{"compound": "V8Mo4Cr", "space_group": "No. 12", "method": "r2SCAN", "r2SCAN pairing gap variation over the Fermi surface, with spin-orbit correction if any [%]": 31, "intrinsic London penetration depth from r²SCAN, with any correction for spin-orbit coupling [nm]": 54, "intrinsic coherence length ξ_0 (r²SCAN, SOC-corrected where applicable) [nm]": 65, "λ⟨ω²⟩ [meV²]": 388, "logarithmic average phonon frequency ω_log in r2SCAN, including any spin-orbit correction [meV]": 19.5}
{"compound": "Nb3S2", "space_group": "No. 139", "method": "r2SCAN", "r2SCAN pairing gap variation over the Fermi surface, with spin-orbit correction if any [%]": 116, "intrinsic London penetration depth from r²SCAN, with any correction for spin-orbit coupling [nm]": 58, "intrinsic coherence length ξ_0 (r²SCAN, SOC-corrected where applicable) [nm]": 317, "λ × mean-squared phonon energy from r2SCAN (SOC correction included, if any) [meV²]": 263, "logarithmic average phonon frequency ω_log in r2SCAN, including any spin-orbit correction [meV]": 19.6}
{"compound": "A15 Mo3Ge", "method": "r2SCAN", "r2SCAN pairing gap variation over the Fermi surface, with spin-orbit correction if any [%]": 36, "intrinsic London penetration depth from r²SCAN, with any correction for spin-orbit coupling [nm]": 41, "intrinsic coherence length ξ_0 (r²SCAN, SOC-corrected where applicable) [nm]": 414, "λ × mean-squared phonon energy from r2SCAN (SOC correction included, if any) [meV²]": 279, "logarithmic average phonon frequency ω_log in r2SCAN, including any spin-orbit correction [meV]": 22.7, "thermodynamic critical field H_c at 0 K [mT]": 15}
{"compound": "La4P2Cl3", "space_group": "P-3m1", "method": "r2SCAN", "r2SCAN pairing gap variation over the Fermi surface, with spin-orbit correction if any [%]": 52, "intrinsic London penetration depth from r²SCAN, with any correction for spin-orbit coupling [nm]": 79, "intrinsic coherence length ξ_0 (r²SCAN, SOC-corrected where applicable) [nm]": 463, "λ × mean-squared phonon energy from r2SCAN (SOC correction included, if any) [meV²]": 130, "logarithmic average phonon frequency ω_log in r2SCAN, including any spin-orbit correction [meV]": 12.8}
{"compound": "Y6Ga2N", "space_group": "No. 225", "method": "r2SCAN", "r2SCAN pairing gap variation over the Fermi surface, with spin-orbit correction if any [%]": 73, "intrinsic London penetration depth from r²SCAN, with any correction for spin-orbit coupling [nm]": 96, "intrinsic coherence length ξ_0 (r²SCAN, SOC-corrected where applicable) [nm]": 320, "λ × mean-squared phonon energy from r2SCAN (SOC correction included, if any) [meV²]": 232, "logarithmic average phonon frequency ω_log [meV]": 13.9}
{"compound": "La5RhGa2", "space_group": "No. 55", "method": "r2SCAN", "r2SCAN pairing gap variation over the Fermi surface, with spin-orbit correction if any [%]": 30, "intrinsic London penetration depth from r²SCAN, with any correction for spin-orbit coupling [nm]": 162, "intrinsic coherence length ξ_0 (r²SCAN, SOC-corrected where applicable) [nm]": 19, "λ⟨ω²⟩ [meV²]": 69.7, "logarithmic average phonon frequency ω_log in r2SCAN, including any spin-orbit correction [meV]": 4.7}
{"compound": "Zr3RuO", "space_group": "No. 62", "method": "r2SCAN", "r2SCAN pairing gap variation over the Fermi surface, with spin-orbit correction if any [%]": 79, "intrinsic London penetration depth from r²SCAN, with any correction for spin-orbit coupling [nm]": 99, "intrinsic coherence length ξ_0 (r²SCAN, SOC-corrected where applicable) [nm]": 45, "λ × mean-squared phonon energy from r2SCAN (SOC correction included, if any) [meV²]": 328, "logarithmic average phonon frequency ω_log in r2SCAN, including any spin-orbit correction [meV]": 17.4}
{"compound": "TiVN", "space_group": "No. 129", "method": "r2SCAN", "r2SCAN pairing gap variation over the Fermi surface, with spin-orbit correction if any [%]": 414, "intrinsic London penetration depth from r²SCAN, with any correction for spin-orbit coupling [nm]": 47, "intrinsic coherence length ξ_0 (r²SCAN, SOC-corrected where applicable) [nm]": 4861, "λ × mean-squared phonon energy from r2SCAN (SOC correction included, if any) [meV²]": 566, "logarithmic average phonon frequency ω_log in r2SCAN, including any spin-orbit correction [meV]": 33.6}
{"compound": "ZrNb5C6", "space_group": "No. 12", "method": "r2SCAN", "r2SCAN pairing gap variation over the Fermi surface, with spin-orbit correction if any [%]": 25, "intrinsic London penetration depth from r²SCAN, with any correction for spin-orbit coupling [nm]": 44, "intrinsic coherence length ξ_0 (r²SCAN, SOC-corrected where applicable) [nm]": 42, "λ × mean-squared phonon energy from r2SCAN (SOC correction included, if any) [meV²]": 1304, "logarithmic average phonon frequency ω_log in r2SCAN, including any spin-orbit correction [meV]": 26.6}
{"compound": "AsTeSe4", "space_group": "No. 12", "method": "Eliashberg theory (on r2SCAN's linear response, with PBEsol's spin-orbit correction)", "r2SCAN pairing gap variation over the Fermi surface, with spin-orbit correction if any [%]": 72, "intrinsic London penetration depth from r²SCAN, with any correction for spin-orbit coupling [nm]": 84, "intrinsic coherence length ξ_0 (r²SCAN, SOC-corrected where applicable) [nm]": 284, "λ × mean-squared phonon energy from r2SCAN (SOC correction included, if any) [meV²]": 81, "logarithmic average phonon frequency ω_log in r2SCAN, including any spin-orbit correction [meV]": 9.3}
{"compound": "Ti2InN MAX phase", "method": "r2SCAN", "r2SCAN pairing gap variation over the Fermi surface, with spin-orbit correction if any [%]": 118, "intrinsic London penetration depth from r²SCAN, with any correction for spin-orbit coupling [nm]": 70, "intrinsic coherence length ξ_0 (r²SCAN, SOC-corrected where applicable) [nm]": 306, "λ × mean-squared phonon energy from r2SCAN (SOC correction included, if any) [meV²]": 543, "logarithmic average phonon frequency ω_log in r2SCAN, including any spin-orbit correction [meV]": 27.7}
{"compound": "Nb2Ru6B", "space_group": "No. 225", "method": "r2SCAN", "r2SCAN pairing gap variation over the Fermi surface, with spin-orbit correction if any [%]": 99, "intrinsic London penetration depth from r²SCAN, with any correction for spin-orbit coupling [nm]": 47, "intrinsic coherence length ξ_0 (r²SCAN, SOC-corrected where applicable) [nm]": 660, "λ × mean-squared phonon energy from r2SCAN (SOC correction included, if any) [meV²]": 296, "logarithmic average phonon frequency ω_log [meV]": 21.3}
{"compound": "CaDy4Zn5", "space_group": "No. 123", "method": "r2SCAN", "r2SCAN pairing gap variation over the Fermi surface, with spin-orbit correction if any [%]": 38, "intrinsic London penetration depth from r²SCAN, with any correction for spin-orbit coupling [nm]": 68, "intrinsic coherence length ξ_0 (r²SCAN, SOC-corrected where applicable) [nm]": 182, "λ × mean-squared phonon energy from r2SCAN (SOC correction included, if any) [meV²]": 91, "logarithmic average phonon frequency ω_log in r2SCAN, including any spin-orbit correction [meV]": 10.3}
{"compound": "Pr12Ni6Zn", "space_group": "No. 204", "method": "r2SCAN", "r2SCAN pairing gap variation over the Fermi surface, with spin-orbit correction if any [%]": 28, "intrinsic London penetration depth from r²SCAN, with any correction for spin-orbit coupling [nm]": 114, "intrinsic coherence length ξ_0 (r²SCAN, SOC-corrected where applicable) [nm]": 123, "λ × mean-squared phonon energy from r2SCAN (SOC correction included, if any) [meV²]": 59, "logarithmic average phonon frequency ω_log [meV]": 7.5}
{"compound": "MgTi4N5", "space_group": "No. 71", "method": "r2SCAN", "r2SCAN pairing gap variation over the Fermi surface, with spin-orbit correction if any [%]": 59, "intrinsic London penetration depth from r²SCAN, with any correction for spin-orbit coupling [nm]": 50, "intrinsic coherence length ξ_0 (r²SCAN, SOC-corrected where applicable) [nm]": 54, "λ × mean-squared phonon energy from r2SCAN (SOC correction included, if any) [meV²]": 1155, "logarithmic average phonon frequency ω_log in r2SCAN, including any spin-orbit correction [meV]": 31.8}
{"compound": "Mo2C", "space_group": "No. 60", "method": "r2SCAN", "r2SCAN pairing gap variation over the Fermi surface, with spin-orbit correction if any [%]": 29, "intrinsic London penetration depth from r²SCAN, with any correction for spin-orbit coupling [nm]": 55, "intrinsic coherence length ξ_0 (r²SCAN, SOC-corrected where applicable) [nm]": 56, "λ × mean-squared phonon energy from r2SCAN (SOC correction included, if any) [meV²]": 765, "logarithmic average phonon frequency ω_log in r2SCAN, including any spin-orbit correction [meV]": 23.3}
{"compound": "rock-salt InAs", "method": "r2SCAN", "r2SCAN pairing gap variation over the Fermi surface, with spin-orbit correction if any [%]": 55, "intrinsic London penetration depth from r²SCAN, with any correction for spin-orbit coupling [nm]": 42, "intrinsic coherence length ξ_0 (r²SCAN, SOC-corrected where applicable) [nm]": 60, "λ × mean-squared phonon energy from r2SCAN (SOC correction included, if any) [meV²]": 147, "logarithmic average phonon frequency ω_log in r2SCAN, including any spin-orbit correction [meV]": 9.7, "thermodynamic critical field H_c at 0 K [mT]": 95}
{"compound": "ScPdGe", "space_group": "No. 189", "method": "r2SCAN", "r2SCAN pairing gap variation over the Fermi surface, with spin-orbit correction if any [%]": 31, "intrinsic London penetration depth from r²SCAN, with any correction for spin-orbit coupling [nm]": 67, "intrinsic coherence length ξ_0 (r²SCAN, SOC-corrected where applicable) [nm]": 121, "λ × mean-squared phonon energy from r2SCAN (SOC correction included, if any) [meV²]": 167, "logarithmic average phonon frequency ω_log in r2SCAN, including any spin-orbit correction [meV]": 13.1}
{"compound": "Sc2MgO", "space_group": "No. 166", "method": "r2SCAN", "r2SCAN pairing gap variation over the Fermi surface, with spin-orbit correction if any [%]": 91, "intrinsic London penetration depth from r²SCAN, with any correction for spin-orbit coupling [nm]": 76, "intrinsic coherence length ξ_0 (r²SCAN, SOC-corrected where applicable) [nm]": 499, "λ × mean-squared phonon energy from r2SCAN (SOC correction included, if any) [meV²]": 393, "logarithmic average phonon frequency ω_log [meV]": 24.3}